Computed values

SrCuO6I in P312, +1.5% uniaxial strain along [1-100]
functional: MGGAC
largest single-site spin moment (m<sub>max</sub>): 1.030 Bohr magnetons

SnAgCsCl<sub>6</sub> in P312, +6.75% shear strain between [11-20] and [1-100]
functional: GW (G₀W₀@HSE06)
calculated lowest direct bandgap: 4.881 eV

YIn2ScO6 in P1
functional: optB88-vdW
remark: doubtful: it includes the strain energy of another functional's geometry
heat of formation: -2.81 eV/atom

NaC<sub>2</sub>O<sub>2</sub> in C2/m
functional: DFT (LDA)
calculated lowest direct bandgap: 2.185 eV

VAl<sub>3</sub>Fe<sub>6</sub>Si<sub>2</sub> in Cmmm
functional: MACE-MPA-0 (machine-learned potential)
compression modulus: 205 GPa

PtHfSrBaO<sub>6</sub> in Cm
functional: MACE-MPA-0 (machine-learned potential)
highest zone-center phonon frequency of the computed cell: 727.3 cm⁻¹
enthalpy of mixing ΔH<sub>mix</sub> from the C2/m end members Sr<sub>2</sub>HfPtO<sub>6</sub> and Ba<sub>2</sub>HfPtO<sub>6</sub>: 10.48 meV/atom

Ga<sub>3</sub>Ni<sub>2</sub>CoZr<sub>3</sub> in P-62m, on the lattice of Zr3CoNi2Al3
functional: optB86b-vdW
density of electronic states g(E) within roughly 0.2 eV on either side of the Fermi level: 0.709 states/eV per atom

SrMn2Sb2 in P-3m1, -2% biaxial strain in the (0001) plane
functional: PBEsol+DMFT
remark: not the ground state
largest persistent d-electron local moment in the paramagnet: 3.576 Bohr magnetons
maximum instantaneous local moment of a d shell: 3.714 Bohr magnetons

Cu<sub>2</sub>TaAg in P-6m2
functional: TM
mean atomic volume: 14.7 Å3/atom

ordered Ge<sub>0.75</sub>Si<sub>0.25</sub>O<sub>2</sub> in Cmmm
functional: DFT (PBEsol)
calculated lowest direct bandgap: 2.233 eV

Sc<sub>4</sub>La in I4/mmm
functional: DFT (PBEsol)
mean atomic volume: 25.7 Å3/atom

MoCu2Al in P4mm
functional: DFT (r2SCAN)
bulk resistivity × MFP, basal plane: 10.38 10⁻¹⁶ Ω m²
c-axis resistivity–mean free path product: 15.96 10⁻¹⁶ Ω m²